Simulation summary

[r2SCAN+U] V₆PtBa₁₀O₂₄ [P-3]: mean atomic volume = 18 Å³ per atom
[r2SCAN+U] NiPbNa₂O₄ [C2/m]: mean atomic volume = 12 Å³ per atom